Computed values

SiGeO4 [C2221] was studied in PET-OMat-S (machine-learned potential), where its ΔE_mix vs. P212121 SiO2 and P212121 GeO2 equals 15.03 meV per atom. ordered Si0.25Ge0.75O2 [P21212] was studied in HSE06 hybrid DFT, where its ΔE_mix vs. P212121 SiO2 and P212121 GeO2 equals 7.486 meV per atom.